r2SCAN + T-matrix and Boltzmann transport gives In at the Zn position in sphalerite ZnSe (1E20 defects/cc, defect charge +1, free-carrier scattering off) (remark: this method missed its lab check on dopants that give free carriers; the defect's scattering is probably a little low) an average phonon-defect relaxation rate 1/τ at 0.5 THz, force-constant change only of 0.0075 ns⁻¹, an average phonon-defect relaxation rate 1/τ at 1 THz, force-constant change only of 0.18 ns⁻¹, an average phonon-defect relaxation rate 1/τ at 1.5 THz, force-constant change only of 1.6 ns⁻¹, an average phonon-defect relaxation rate 1/τ at 2 THz, force-constant change only of 16 ns⁻¹ and an average phonon-defect relaxation rate 1/τ at 3 THz, force-constant change only of 7.0 ns⁻¹.
HSE06 (partly with r2SCAN force constants) + T-matrix and Boltzmann transport predicts that As at the O position in monoclinic HfO2 (3-fold O site, q = +5, relaxed to an off-site As_i–V_O-like geometry, no phonon–carrier scattering, defect density 1e20 cm⁻³) (remark: the same calculation in r2SCAN missed its lab check on dopants that give free carriers; the defect's scattering is probably a little low; the host's anharmonic force constants fit less well than usual) has an average phonon-defect relaxation rate 1/τ at 1.5 THz, force-constant change only of 17 ns⁻¹, an average phonon-defect relaxation rate 1/τ at 2 THz, force-constant change only of 96 ns⁻¹, an average phonon-defect relaxation rate 1/τ at 3 THz, force-constant change only of 150 ns⁻¹, an average phonon-defect relaxation rate 1/τ at 4 THz, force-constant change only of 160 ns⁻¹, an average phonon-defect relaxation rate 1/τ at 6 THz, force-constant change only of 190 ns⁻¹ and an average phonon-defect relaxation rate 1/τ at 8 THz, force-constant change only of 200 ns⁻¹.
PBEsol (partly with r2SCAN force constants) + T-matrix and Boltzmann transport gives Ta at the In position in wurtzite InN in P6_3mc, No. 186 (1E20 defects/cc, defect charge +2, free-carrier scattering off) (remark: the same calculation in r2SCAN missed its lab check on dopants that give free carriers; the defect's scattering is probably a little low; from a small supercell, whose images affect the defect strongly; the host's gap nearly or wholly closes in this functional) an average phonon-defect relaxation rate 1/τ at 0.5 THz, force-constant change only of 0.0091 ns⁻¹, an average phonon-defect relaxation rate 1/τ at 1 THz, force-constant change only of 0.17 ns⁻¹, an average phonon-defect relaxation rate 1/τ at 1.5 THz, force-constant change only of 1.1 ns⁻¹, an average phonon-defect relaxation rate 1/τ at 2 THz, force-constant change only of 4.4 ns⁻¹, an average phonon-defect relaxation rate 1/τ at 3 THz, force-constant change only of 28 ns⁻¹ and an average phonon-defect relaxation rate 1/τ at 4 THz, force-constant change only of 49 ns⁻¹.
r2SCAN + T-matrix and Boltzmann transport gives Rh on In's site in ZnInGaO4 in R3m (ordered model, neutral, 1e20 defects/cm³) (remark: this method missed its lab check; the real, disordered material conducts heat much less well) an average phonon-defect relaxation rate 1/τ at 0.5 THz, force-constant change only of 0.0035 ns⁻¹, an average phonon-defect relaxation rate 1/τ at 1 THz, force-constant change only of 0.054 ns⁻¹, an average phonon-defect relaxation rate 1/τ at 1.5 THz, force-constant change only of 0.29 ns⁻¹, an average phonon-defect relaxation rate 1/τ at 2 THz, force-constant change only of 0.97 ns⁻¹, an average phonon-defect relaxation rate 1/τ at 3 THz, force-constant change only of 29 ns⁻¹ and an average phonon-defect relaxation rate 1/τ at 4 THz, force-constant change only of 29 ns⁻¹.
PBEsol (partly with r2SCAN force constants) + T-matrix and Boltzmann transport gives an interstitial H atom in zinc-blende AlSb (1E20 defects/cc, defect charge +1, free-carrier scattering off) (remark: the same calculation in r2SCAN missed its lab check on dopants that give free carriers; the defect's scattering is probably a little low; rough, as an atom is too loosely held to be harmonic) an average phonon-defect relaxation rate 1/τ at 0.5 THz, force-constant change only of 0.077 ns⁻¹, an average phonon-defect relaxation rate 1/τ at 1 THz, force-constant change only of 3.6 ns⁻¹, an average phonon-defect relaxation rate 1/τ at 1.5 THz, force-constant change only of 54 ns⁻¹, an average phonon-defect relaxation rate 1/τ at 2 THz, force-constant change only of 31 ns⁻¹ and an average phonon-defect relaxation rate 1/τ at 3 THz, force-constant change only of 8.4 ns⁻¹.
r2SCAN + T-matrix and Boltzmann transport gives Pb on Ga's site in wurtzite GaN in P63mc (charge -1, no free-carrier scattering, 1e20 defects/cm³) (remark: this method missed its lab check on dopants that give free carriers; the defect's scattering is probably a little low) an average phonon-defect relaxation rate 1/τ at 1 THz, force-constant change only of 0.20 ns⁻¹, an average phonon-defect relaxation rate 1/τ at 1.5 THz, force-constant change only of 1.2 ns⁻¹, an average phonon-defect relaxation rate 1/τ at 2 THz, force-constant change only of 5.5 ns⁻¹, an average phonon-defect relaxation rate 1/τ at 3 THz, force-constant change only of 170 ns⁻¹, an average phonon-defect relaxation rate 1/τ at 4 THz, force-constant change only of 76 ns⁻¹ and an average phonon-defect relaxation rate 1/τ at 6 THz, force-constant change only of 55 ns⁻¹.
r2SCAN + T-matrix and Boltzmann transport gives Ce at the Ga position in β-Ga2O3 (q = +1 defects on Ga(oct) sites at 1E20/cm³, excl. free-carrier scattering) (remark: this method missed its lab check on dopants that give free carriers; the defect's scattering is probably a little low; the longest shear waves are probably too slow) an average phonon-defect relaxation rate 1/τ at 1 THz, force-constant change only of 0.67 ns⁻¹.